First-principles data

crystal & symmetry & case & functional & remark & result & experiment \\
\hline
Al1 Bi3 In2 & P3m1 & - & MACE-MPA-0 (machine-learned potential) & - & isotropic shear modulus μ (Hill approximation) 11.17 GPa; E_VRH 30.15 GPa; C11 51.27 GPa; C12 26.41 GPa; C13 23.63 GPa; C33 51.76 GPa & - \\
Li2TaNbSe6 & R-3 & - & SevenNet-l3i5 (machine-learned potential) & - & isotropic shear modulus μ (Hill approximation) 24.77 GPa; E_VRH 63.37 GPa; C11 69.53 GPa; C12 23.58 GPa; C13 41.68 GPa; C33 92.23 GPa & - \\
ordered Ba0.5Sr0.5ZrO3 & R3m & - & rigid-ion Morse (force field) & doubtful & isotropic shear modulus μ (Hill approximation) 102.8 GPa; E_VRH 259.2 GPa; ν_VRH 0.261; longitudinal sound velocity vl (polycrystalline) 7.449 km/s; aggregate shear-wave velocity VS 4.234 km/s; θD^el 573.6 K & - \\
Al1 N3 Y2 & Immm & - & CHGNet 0.3.0 (machine-learned potential) & - & isotropic shear modulus μ (Hill approximation) 71.64 GPa; E_VRH 190.1 GPa; ν_VRH 0.326; longitudinal sound velocity vl (polycrystalline) 7.252 km/s; aggregate shear-wave velocity VS 3.682 km/s; θD^el 523.5 K & - \\
Ru3 W1 & Pm-3m & at the lattice parameters of NbRu3 & MACE-MPA-0 (machine-learned potential) & - & isotropic shear modulus μ (Hill approximation) 169.7 GPa; E_VRH 422.1 GPa; C11 454.3 GPa; C12 184.6 GPa; C44 197.9 GPa; ν_VRH 0.244 & - \\
Cs3 F6 Yb1 & Fm-3m & - & SevenNet-0 (machine-learned potential) & doubtful: the cell is unstable against strain in DFT & isotropic shear modulus μ (Hill approximation) 8.52 GPa; E_VRH 22.99 GPa; C11 56.54 GPa; C12 9.96 GPa; C44 3.66 GPa; ν_VRH 0.350 & - \\
In1 N2 Y1 & Pm & - & PET-OMat-S (machine-learned potential) & - & isotropic shear modulus μ (Hill approximation) 82.43 GPa; E_VRH 209.0 GPa; ν_VRH 0.268; longitudinal sound velocity vl (polycrystalline) 6.127 km/s; aggregate shear-wave velocity VS 3.450 km/s; θD^el 475.4 K & - \\
Ag1 Cu2 Ni1 & P2/m & - & PET-OMat-S (machine-learned potential) & - & isotropic shear modulus μ (Hill approximation) 49.17 GPa; E_VRH 132.2 GPa; ν_VRH 0.344; longitudinal sound velocity vl (polycrystalline) 4.705 km/s; aggregate shear-wave velocity VS 2.292 km/s; θD^el 325.8 K & - \\
Al2 Ba1 O6 Ti1 & P4/mmm & - & MACE-MPA-0 (machine-learned potential) & - & isotropic shear modulus μ (Hill approximation) 81.11 GPa; E_VRH 210.1 GPa; C11 279.5 GPa; C12 154.0 GPa; C13 96.05 GPa; C33 292.3 GPa & - \\
ordered Mg0.25Cd0.5Zn0.25O & P3m1 & - & MACE-MPA-0 (machine-learned potential) & - & isotropic shear modulus μ (Hill approximation) 25.06 GPa; E_VRH 69.46 GPa; C11 134.3 GPa; C12 77.67 GPa; C13 83.61 GPa; C33 157.9 GPa & - \\
HfCrN2 & P4/mmm & - & PET-OMat-S (machine-learned potential) & - & isotropic shear modulus μ (Hill approximation) 128.8 GPa; E_VRH 323.2 GPa; C11 402.2 GPa; C12 149.7 GPa; C13 104.7 GPa; C33 457.6 GPa & - \\
wurtzite GaP & P63mc & - & PET-OMat-S (machine-learned potential) & - & isotropic shear modulus μ (Hill approximation) 47.32 GPa; E_VRH 117.8 GPa; C11 144.8 GPa; C12 52.26 GPa; C13 30.85 GPa; C33 174.4 GPa & GaP (F-43m): Young's modulus = 140 GPa; GaP (zincblende, F-43m): shear modulus = 58 GPa (isotropic polycrystal average) \\
6H-SiC & P63mc & - & GGA-PBE & - & isotropic shear modulus μ (Hill approximation) 185.7 GPa; E_VRH 431.6 GPa; C11 483.7 GPa; C12 105.3 GPa; C13 52.00 GPa & shear modulus = 195 GPa (α (mainly 6H), ceramic, hot-pressed, Al-based sintering aid, ultrasonic wave speeds), Young's modulus = 470 GPa (6H, single crystal, 298 K, indentation on basal plane; platelets with minor 4H, indentation elastic recovery), C11 = 502 GPa (6H, single crystal), C12 = 92 GPa (6H, single crystal, 298 K, mixed polytype specimen, predominantly 6H), C13 = 50 GPa (6H, single crystal) \\
ordered Si0.5Ge0.5O2 & Cmmm & - & rigid-ion Morse (force field) & - & isotropic shear modulus μ (Hill approximation) 150.4 GPa; E_VRH 385.6 GPa & - \\
ordered Sc0.5In0.5N & Pm & - & PET-MAD-S 1.6 (machine-learned potential) & - & isotropic shear modulus μ (Hill approximation) 118.6 GPa; E_VRH 296.3 GPa; maximum zone-centre phonon frequency ω_max of the modelled cell 627.5 cm^-1; ΔE vs. P2/m order -5.309 meV/atom & - \\
Ru1 Te1 Ti1 & F-43m & at the lattice parameters of TiFeTe & MACE-MPA-0 (machine-learned potential) & - & isotropic shear modulus μ (Hill approximation) 41.46 GPa; E_VRH 119.0 GPa; C11 355.6 GPa; C12 277.6 GPa; C44 43.17 GPa; ν_VRH 0.435 & - \\